Compound; Space group; Case; Method; Remark; Result
Co2AlSn2; P-3m1; -1% biaxial strain in the (10-10) plane; MGGAC; -; electronic density of states near the Fermi level (within about 0.2 eV) 0.330 states/eV per atom
cubic Sr2ZrTaO6; Fm-3m; on the lattice of Ba2ZrTaO6; DFT (r2SCAN); -; "electronic density of states near the Fermi level (within about 0.2 eV) 0.209 states/eV per atom; shear modulus (VRH average) 77.56 GPa; Hill Young's modulus EH 198.3 GPa; stiffness matrix element C11 305.5 GPa; stiffness matrix element C12 71.03 GPa; stiffness matrix element C44 58.48 GPa"
trigonal YGaI; P-3m1; -; DFT (r2SCAN); -; electronic density of states near the Fermi level (within about 0.2 eV) 0.201 states/eV per atom
orthorhombic In3Ga2PSb4; Imm2; -; DFT (LDA); -; electronic density of states near the Fermi level (within about 0.2 eV) 0.039 states/eV per atom
rhombohedral Ta7Mo; R-3m; +3.6% uniaxial strain along [1-100], other dimensions held; DFT (r2SCAN); -; "electronic density of states near the Fermi level (within about 0.2 eV) 1.185 states/eV per atom; strain energy per atom 19.58 meV/atom; σ (uniaxial, tension positive) 9.480 GPa"
monoclinic Pd3IrTe6; Cm; -; DFT (r2SCAN); -; electronic density of states near the Fermi level (within about 0.2 eV) 0.385 states/eV per atom
monoclinic molybdenum diselenide; P2_1/m; -2.4% biaxial strain in the (001) plane; HSE06+D3(BJ); -; electronic density of states near the Fermi level (within about 0.2 eV) 0.092 states/eV per atom
tetragonal ScAgSi2; P4/nmm; -; DFT (r2SCAN); -; electronic density of states near the Fermi level (within about 0.2 eV) 0.431 states/eV per atom
hexagonal BaPb5; P6/mmm; on the lattice of BaSn5; DFT-PBEsol; doubtful; electronic density of states near the Fermi level (within about 0.2 eV) 0.428 states/eV per atom
TiCu2Zn; P4/mmm; -; BEEF-vdW; doubtful: it relaxed to a cell whose proportions differ from the given one's by over 8%; "electronic density of states near the Fermi level (within about 0.2 eV) 0.861 states/eV per atom; Fermi-surface average of vF 4.034 10⁵ m/s"
monoclinic La3Cu2Zn4; C2/m; +3.6% shear strain between [100] and [010]; DFT-PBEsol; -; "electronic density of states near the Fermi level (within about 0.2 eV) 0.763 states/eV per atom; strain energy per atom 2.288 meV/atom; shear stress 0.965 GPa"
monoclinic MnPt2Co3; C2/m; +1.5% uniaxial strain along [010], other dimensions held; DFT (r2SCAN); -; "electronic density of states near the Fermi level (within about 0.2 eV) 0.692 states/eV per atom; spin polarization around the Fermi energy -55.66 %; max. atomic spin moment ms 3.848 μ_B; strain energy per atom 2.258 meV/atom; σ (uniaxial, tension positive) 3.556 GPa"
tetragonal PtLi8; I4/mmm; -1.2% biaxial strain in the (001) plane; DFT-PBEsol; -; "electronic density of states near the Fermi level (within about 0.2 eV) 0.398 states/eV per atom; strain energy per atom 0.636 meV/atom; direction-averaged in-plane stress σip (positive for tension) -0.232 GPa"
orthorhombic LaAlC; Cmcm; -; hybrid DFT (HSE06); -; electronic density of states near the Fermi level (within about 0.2 eV) 0.128 states/eV per atom
monoclinic WGaP; C2; +3% biaxial strain in the (001) plane; DFT (r2SCAN); -; "electronic density of states near the Fermi level (within about 0.2 eV) 0.294 states/eV per atom; strain energy per atom 20.50 meV/atom; direction-averaged in-plane stress σip (positive for tension) 7.314 GPa"
rhombohedral TiVN2; R-3m; -; DFT-PBEsol; -; electronic density of states near the Fermi level (within about 0.2 eV) 0.566 states/eV per atom